{"compound": "monoclinic ZrO₂", "system": "Nb_Zr-Fᵢ pair, charge +1, spin 1/2, about C1 symmetry, nucleus: O with 1 F at 2.11 Å, 3 Zr at 2.20 to 2.25 Å and 1 O at 2.25 Å, with the most spin", "method": "HSE06", "remark": "a lower, rearranged state exists", "isotropic ¹⁷O hyperfine coupling a [MHz]": -62.2, "axial ¹⁷O hyperfine coupling b (A∥ = a + 2b) [MHz]": -117, "quadrupole coupling eQVzz/h of ¹⁷O [MHz]": -11.8, "field-gradient asymmetry η": 0.18, "net spin on the atom (in its Voronoi cell) [electrons]": 0.736, "net s spin on the atom (in its PAW sphere) [electrons]": 0.013}
{"compound": "β-Ga2O3", "space_group": "C2/m", "system": "Fe on Ga's site next to Mg on Ga's site, charge +1, spin 3/2, on the Ga site with 6 O at a mean 2.00 Å and the Ga site with 6 O at a mean 2.00 Å, about C1 symmetry, nucleus: O with 1 Fe at 1.75 Å, 1 Ga at 1.92 Å and 1 Mg at 2.17 Å, 1.75 Å from the atom with the most spin", "method": "PBEsol on HSE06 geometries", "remark": "the ground state is unsure", "isotropic ¹⁷O hyperfine coupling a [MHz]": -6.32, "axial ¹⁷O hyperfine coupling b (A∥ = a + 2b) [MHz]": 8.57, "quadrupole coupling eQVzz/h of ¹⁷O [MHz]": -5.21, "net spin on the atom (in its Voronoi cell) [electrons]": 0.268}
{"compound": "alpha-Al2O3", "space_group": "R-3c", "system": "Y on Al's site next to a vacancy of O, charge +1, spin 1/2, about C1 symmetry, nucleus: O with 4 Al at 1.85 to 1.99 Å, 1.95 Å from the atom with the most spin", "method": "DD-PBE0 on HSE06 geometries", "isotropic ¹⁷O hyperfine coupling a [MHz]": -38.7, "axial ¹⁷O hyperfine coupling b (A∥ = a + 2b) [MHz]": -6.23, "quadrupole coupling eQVzz/h of ¹⁷O [MHz]": 2.73, "net spin on the atom (in its Voronoi cell) [electrons]": 0.042}
{"compound": "monoclinic HfO₂", "space_group": "P2₁/c", "system": "Si_Hf-Sr_Hf pair, charge -1, spin 1/2, about C1 symmetry, nucleus: O with 1 Si at 1.73 Å, 1 Hf at 2.26 Å and 1 Sr at 2.61 Å, 2.08 Å from the atom with the most spin", "method": "HSE06", "remark": "this charge is never the stable one", "isotropic ¹⁷O hyperfine coupling a [MHz]": -80.6, "axial ¹⁷O hyperfine coupling b (A∥ = a + 2b) [MHz]": -75.8, "quadrupole coupling eQVzz/h of ¹⁷O [MHz]": 7.58, "field-gradient asymmetry η": 0.54, "net spin on the atom (in its Voronoi cell) [electrons]": 0.459, "net s spin on the atom (in its PAW sphere) [electrons]": 0.013}
{"compound": "zircon-type HfSiO₄", "system": "P_Si-V_O pair, charge 0, spin 1/2, about Cs symmetry, nucleus: O with 1 P at 1.61 Å and 2 Hf at 2.25 to 2.31 Å, 2.25 Å from the atom with the most spin", "method": "DD-PBE0 on HSE06 geometries", "remark": "this charge is never the stable one", "isotropic ¹⁷O hyperfine coupling a [MHz]": 8.23, "axial ¹⁷O hyperfine coupling b (A∥ = a + 2b) [MHz]": 0.53, "quadrupole coupling eQVzz/h of ¹⁷O [MHz]": -5.07, "net spin on the atom (in its Voronoi cell) [electrons]": 0.004}
{"compound": "bixbyite In2O3", "space_group": "Ia-3", "system": "Cd on In's site, charge +1, spin 1, on the In site with 6 O at a mean 2.19 Å, about C2 symmetry, nucleus: O with 3 In at 2.19 to 2.29 Å and 1 Cd at 2.36 Å, with the most spin, mean of 2 alike", "method": "r²SCAN on HSE06 geometries", "remark": "a lower, rearranged state exists; in a test radical the isotropic part was over 25% off the all-electron value", "isotropic ¹⁷O hyperfine coupling a [MHz]": -28.0, "axial ¹⁷O hyperfine coupling b (A∥ = a + 2b) [MHz]": -35.8}
{"compound": "InP (indium phosphide)", "system": "O_P-S_P pair, charge +1, spin 1/2, about Cs symmetry, nucleus: O with 4 In at 2.30 to 2.31 Å, part of the defect, 2.31 Å from the atom with the most spin", "method": "PBEsol on HSE06 geometries", "remark": "this charge is never the stable one", "isotropic ¹⁷O hyperfine coupling a [MHz]": -278, "axial ¹⁷O hyperfine coupling b (A∥ = a + 2b) [MHz]": -1.33, "quadrupole coupling eQVzz/h of ¹⁷O [MHz]": -0.23, "net spin on the atom (in its Voronoi cell) [electrons]": 0.098}
{"compound": "HfZrO4", "space_group": "Pc", "system": "Rh on Hf's site, polar orthorhombic phase, Hf and Zr in alternate (001) planes, charge 0, spin 1/2, about C1 symmetry, nucleus: O with 1 Rh at 2.07 Å, 2 Zr at 2.13 to 2.25 Å and 1 Hf at 2.35 Å, 2.07 Å from the atom with the most spin", "method": "HSE06", "isotropic ¹⁷O hyperfine coupling a [MHz]": -26.9, "axial ¹⁷O hyperfine coupling b (A∥ = a + 2b) [MHz]": -16.3, "quadrupole coupling eQVzz/h of ¹⁷O [MHz]": -4.57, "field-gradient asymmetry η": 0.44, "net spin on the atom (in its Voronoi cell) [electrons]": 0.095, "net s spin on the atom (in its PAW sphere) [electrons]": 0.004}
{"compound": "MgO", "space_group": "Fm-3m", "system": "Co on Mg's site, charge +2, spin 1/2, about D3d symmetry, nucleus: O with 6 Mg at 2.09 to 2.12 Å, 3.62 Å from the atom with the most spin, mean of 6 alike", "method": "DD-PBE0 on HSE06 geometries", "isotropic ¹⁷O hyperfine coupling a [MHz]": -0.32, "axial ¹⁷O hyperfine coupling b (A∥ = a + 2b) [MHz]": -0.28, "quadrupole coupling eQVzz/h of ¹⁷O [MHz]": -0.03, "net spin on the atom (in its Voronoi cell) [electrons]": 0.001}
{"compound": "ZnO (zinc oxide)", "system": "Ag_Zn-Li_Zn pair, charge 0, spin 1, about Cs symmetry, nucleus: O with 2 Zn at 1.98 Å, 1 Li at 2.05 Å and 1 Ag at 2.10 Å, 2.1 Å from the atom with the most spin", "method": "PBEsol on HSE06 geometries", "isotropic ¹⁷O hyperfine coupling a [MHz]": -15.6, "axial ¹⁷O hyperfine coupling b (A∥ = a + 2b) [MHz]": -22.0, "quadrupole coupling eQVzz/h of ¹⁷O [MHz]": -5.57, "net spin on the atom (in its Voronoi cell) [electrons]": 0.364}
{"compound": "cubic Y₂O₃", "space_group": "Ia-3", "system": "Fe_Y center, charge -2, spin 3/2, on the Y site with 6 O at a mean 2.28 Å, about C1 symmetry, nucleus: O with 1 Fe at 2.14 Å and 3 Y at 2.22 to 2.28 Å, 2.14 Å from the atom with the most spin", "method": "HSE06", "isotropic ¹⁷O hyperfine coupling a [MHz]": -3.70, "axial ¹⁷O hyperfine coupling b (A∥ = a + 2b) [MHz]": 1.04, "quadrupole coupling eQVzz/h of ¹⁷O [MHz]": -1.66, "field-gradient asymmetry η": 0.50, "net spin on the atom (in its Voronoi cell) [electrons]": 0.014, "net s spin on the atom (in its PAW sphere) [electrons]": 0.001}
{"compound": "rutile TiO₂", "space_group": "P4₂/mnm", "system": "Rh_Ti center, charge 0, spin 1/2, about C2h symmetry, nucleus: O with 2 Ti at 1.90 to 1.96 Å and 1 Rh at 2.00 Å, 2.0 Å from the atom with the most spin, mean of 2 alike", "method": "HSE06", "isotropic ¹⁷O hyperfine coupling a [MHz]": -1.27, "axial ¹⁷O hyperfine coupling b (A∥ = a + 2b) [MHz]": -3.23, "quadrupole coupling eQVzz/h of ¹⁷O [MHz]": -5.20, "field-gradient asymmetry η": 0.48, "net spin on the atom (in its Voronoi cell) [electrons]": 0.009, "net p spin on the atom (in its PAW sphere) [electrons]": 0.006}
{"compound": "ZrSiO₄", "space_group": "I4₁/amd", "system": "La_Zr-Y_Zr pair, charge 0, spin 1, about C1 symmetry, nucleus: O with 1 Si at 1.62 Å, 1 Zr at 2.17 Å and 1 Y at 2.62 Å, 6.99 Å from the atom with the most spin", "method": "r²SCAN on HSE06 geometries", "remark": "the defect's images may have set the spin's place; in a test radical the isotropic part was over 25% off the all-electron value", "isotropic ¹⁷O hyperfine coupling a [MHz]": -23.6, "axial ¹⁷O hyperfine coupling b (A∥ = a + 2b) [MHz]": -31.3}
{"compound": "rutile SnO2", "space_group": "P42/mnm", "system": "Y on Sn's site, charge +1, spin 1, about C2v symmetry, nucleus: O with 2 Sn at 2.16 Å and 1 Y at 2.40 Å, with the most spin, mean of 2 alike", "method": "r²SCAN on HSE06 geometries", "remark": "in a test radical the isotropic part was over 25% off the all-electron value", "isotropic ¹⁷O hyperfine coupling a [MHz]": -43.8, "axial ¹⁷O hyperfine coupling b (A∥ = a + 2b) [MHz]": -55.0}
{"compound": "alpha-quartz SiO₂", "space_group": "P3₂21", "system": "Hf_Si-Hf_Si pair, charge -1, spin 1/2, about C1 symmetry, nucleus: O with 1 Si at 1.58 Å and 1 Hf at 1.95 Å, 3.7 Å from the atom with the most spin", "method": "PBEsol on HSE06 geometries", "isotropic ¹⁷O hyperfine coupling a [MHz]": -30.9, "axial ¹⁷O hyperfine coupling b (A∥ = a + 2b) [MHz]": -2.83, "quadrupole coupling eQVzz/h of ¹⁷O [MHz]": -2.81, "net spin on the atom (in its Voronoi cell) [electrons]": 0.068}
{"compound": "sinoite (Si₂N₂O)", "system": "Al_Si-Al_Si pair, charge -1, spin 1/2, about C1 symmetry, nucleus: O with 2 Si at 1.62 to 1.63 Å, 2.71 Å from the atom with the most spin", "method": "r²SCAN on HSE06 geometries", "remark": "in a test radical the isotropic part was over 25% off the all-electron value", "isotropic ¹⁷O hyperfine coupling a [MHz]": -4.91, "axial ¹⁷O hyperfine coupling b (A∥ = a + 2b) [MHz]": -5.26}